Computed values

Q: What does DD-RSH-CAM give for In-site Cd (Cd(In)) in InAl7N8 [Cm] (ordered alloy) (remark: a lower state may be missing; this method missed its lab check on levels)?
A: The zero-phonon line for electron capture in charge state 0 is 3.67 eV, the relaxation energy for electron capture in charge state 0 is 0.63 eV, the mean phonon energy ħω for electron capture at q = 0 is 73 meV, the lower limit of the Huang-Rhys parameter for electron capture at q = 0 is 8.7, the classical barrier for nonradiative electron capture in the 0 charge state is 3.64 eV and the PL band maximum ħω_max for radiative capture of a CBM electron in charge state 0 is 3.04 eV.

Q: What does RPBE give for a Si dangling bond backed by two C and one N near the nitrided SiO$_{2}$/4H-SiC(11$\bar{2}$0) interface (0.6 Å into the 4H-SiC from interface 1, total charge 0, reaction: Si-H → bare Si + H on a nearby anion) (remark: one path at one site in one model; the same calculation in HSE06 missed its lab check)?
A: The barrier for the forward reaction is 2.65 eV.

Q: What does transition-state theory on HSE06-D3(BJ)//r2SCAN+rVV10 give for the reaction Mo(CO)6 → Mo(CO)5* + CO at a full inhibitor layer of benzotriazole (bound by benzotriazole + NH2* → C6H4N3* + NH3; 3.4 per nm²), less one molecule per cell, on a-Si3N4 with 4.3 NH2/nm² and 4.3 NH/nm² (1.16 nm² supercell, gas pressure 10 Pa) (remark: not checked against measurements; its edge-sharing tetrahedra may be unusually reactive; one patch of a glass that a learned potential made; the slab has a lower form; with estimated vibrations)?
A: The log10 of net reaction events per site per second at 150 °C, disregarding competing reactions is -12.5, the log10 of net reaction events per site per second at 250 °C, disregarding competing reactions is -10.3 and the log10 of net reaction events per site per second at 350 °C, disregarding competing reactions is -8.8.

Task: estimate the r2SCAN+rVV10 result for a C atom (bonded to H, N and 2 C; C-N 1.48 Å, C-C 1.52 to 1.53 Å) of intact adsorbed SiH3(NiPr2) on bare Ru(0001) (coverage 0.99 per nm²) (remark: at best metastable, as a reacted form is lower).
Answer: C-H bond distance 1.12 Å and Δz above the uppermost heavy atom of the adsorbate-free surface 3.4 Å

Task: estimate the r2SCAN+rVV10 result for wz-GaN with a cation-site Sc concentration of 33.3% ((0001) thin film, +3% epitaxial strain, one Ga32Sc16N48 SQS supercell, lowest unconstrained path found for ferroelectric switching of 48 f.u.) (remark: not checked against measurements).
Answer: polarization switching barrier 63.3 meV per formula unit

Q: What does DD-PBE0 give for low-density amorphous InGaZnO4 (5.24 g/cm³) containing one interstitial O2 molecule (remark: a learned potential made the glass; not checked against measurements, and a related check on crystals missed)?
A: The s.d. of the 0/-2 charge transition level (CTL) among sites beside voids is 0.18 eV, the s.d. of the 0/-1 charge transition level (CTL) among sites beside voids is 0.27 eV and the s.d. of the -1/-2 charge transition level (CTL) among sites beside voids is 0.32 eV.

Task: estimate the r²SCAN result for O-site N (N(O)) in zincite (ZnO) (M_tot = 2 μ_B at q = +3, M_tot = 1 μ_B at q = +2) (remark: one charge is never the lowest (negative U); one charge would lose its carrier to a band; this method missed its lab check).
Answer: (2+/3+) thermodynamic transition level above the valence band edge -0.11 eV and (2+/3+) thermodynamic transition level below the conduction band edge 1.36 eV

Q: What does r2SCAN+rVV10 give for a polar o-phase (Pca21) ZrO2 (111) film with 5 layers of metal ions and vacuum on both sides (bulk P ∥ c, 1×2 cell, 1 × [F⁻(ads) on the +P face, substitutional F_O on the −P face] per 92 Å² cell) (remark: not checked against measurements)?
A: The effective coordination number (ECoN) of cation layer 1 from the positive polar face is 5.6, the effective coordination number (ECoN) of cation layer 2 from the positive polar face is 6.7, the effective coordination number (ECoN) of cation layer 3 from the positive polar face is 6.7, the effective coordination number (ECoN) of cation layer 4 from the positive polar face is 6.7 and the effective coordination number (ECoN) of cation layer 5 from the positive polar face is 5.7.

Task: estimate the PBE0-D3(BJ)//ωB97X-D3(BJ) result for gaseous P(OMe)2 (name: dimethoxophosphorus) (remark: not checked against measurements).
Answer: vertical ionisation energy (VIE) 7.68 eV, adiabatic ionization energy 6.58 eV, EA_v 0.20 eV, adiabatic electron affinity E_ea 0.49 eV and anion vertical electron detachment energy (VEDE) 0.71 eV

Q: What does ωB97M-V without VV10//ωB97X-D3(BJ) give for gaseous GeCl(NMe2) (name: chloro(dimethylamido)germanium) (remark: not checked against measurements)?
A: The mean static electronic polarizability volume α′ is 12.3 Å³.

Q: What does transition-state theory with Eckart tunneling on PBE0-D3(BJ)//ωB97X-D3(BJ) give for the gas-phase protolysis Co(CH2CHCH2)(CO)3 + HCl → CoCl(CO)3 + CH3CHCH2 (remark: the same calculation in ωB97M-V missed its lab check on rates; needs a change of spin, so may be far slower)?
A: The log₁₀ k_∞ at 100 °C (triplet PES, k_∞ in cm³ molec⁻¹ s⁻¹) is -20.8, the log₁₀ k_∞ at 200 °C (triplet PES, k_∞ in cm³ molec⁻¹ s⁻¹) is -18.8, the log₁₀ k_∞ at 300 °C (triplet PES, k_∞ in cm³ molec⁻¹ s⁻¹) is -17.4 and the log₁₀ k_∞ at 400 °C (triplet PES, k_∞ in cm³ molec⁻¹ s⁻¹) is -16.4.

Task: estimate the PBEsol result for naldrettite (Pd2Sb) (r²SCAN geometry, a < c < b setting).
Answer: ρ₀λ product along a (constant mean free path approximation) 25.2 ×10⁻¹⁶ Ω m², resistivity–mean free path product for transport along b, constant-λ approximation 28.0 ×10⁻¹⁶ Ω m², (ρ₀λ)_c, constant mean free path 30.0 ×10⁻¹⁶ Ω m² and ρλ (constant λ, from direction-averaged σ) 27.6 ×10⁻¹⁶ Ω m²